Simulation summary

| compound | symmetry | method | result |
|---|---|---|---|
| CuPtS3Sb | #19 | r2SCAN | electron density-of-states effective mass 1.1 m₀; effective density of states for electrons at T = 300 K 3e+19 cm⁻³; energy distance from the lowest conduction band to the next 0.00 eV; m_h* 1.1 m₀; density of states effective mass of holes 2.2 m₀; valence-band effective DOS at 300 K 8.3e+19 cm⁻³ |
| intermetallic Ti3NbFe8 | #160 | r2SCAN | magnetization 1.03 T; P(E_F) -8 % |
| yttrium gold gallium germanide (Y3AuGa3Ge2) | #189 | r2SCAN | interband part of Im ε(ω) at a photon energy of 0.5 eV 69; interband part of Im ε(ω) at a photon energy of 0.75 eV 41; interband part of Im ε(ω) at a photon energy of 1 eV 29; interband part of Im ε(ω) at a photon energy of 1.25 eV 29; interband part of Im ε(ω) at a photon energy of 1.5 eV 25; interband part of Im ε(ω) at a photon energy of 2 eV 22 |
| CsRbSnCl6 | P312 | r2SCAN+rVV10 | m_e* in the ab plane 1.4 m₀; electron effective mass m_e* along the c direction 1.1 m₀ |
| AtFrO6Pt | #149 | r2SCAN | calculated lowest direct bandgap 1.28 eV; bandgap calculated with spin–orbit coupling (SOC) 1.00 eV; calculated lowest direct bandgap including spin-orbit interaction 1.09 eV |
| SbSe3Sn | #160 | r2SCAN+rVV10 | elastic stiffness constant C11 71.5 GPa; elastic stiffness constant C12 43.5 GPa; elastic stiffness constant C13 25.9 GPa; elastic stiffness constant C33 41.5 GPa; elastic stiffness constant C44 12.4 GPa; elastic stiffness constant C14 -6.7 GPa |
| intermetallic FeNiPdPt | #119 | r2SCAN | magnetic moment 1.22 Bohr magnetons per atom |
| intermetallic Sc6Fe | #62 | r2SCAN | volume per atom 22.8 Å^3/atom |
| intermetallic Cu5Au5Zn2 | #12 | r2SCAN | interband part of Im ε(ω) at a photon energy of 3 eV 7.5; interband part of Im ε(ω) at a photon energy of 5 eV 4.9 |
| C14H8N2O8 | #2 | r2SCAN+rVV10 | principal EFG component V_zz at the N site -6.95 ×10²¹ V/m²; N-site field-gradient asymmetry parameter 0.21; magnitude of e²qQ/h at the N site 3.44 MHz; max. NQR freq. (N) 2.76 MHz |
| Ti4C3 | C2/m | r2SCAN | modulus of rigidity (G) 134 GPa; Young's modulus E 328 GPa; Poisson's ratio σ 0.23; volumetric mass density 4.68 g/cm3; hydrostatic bulk modulus 202 GPa; universal anisotropic index 0.07 |
| platinum iron germanide (Pt2FeGe) | #69 | r2SCAN+SOC | magnetocrystalline anisotropy constant 5.51 MJ/m³; E_MCA 2.0 meV per magnetic atom |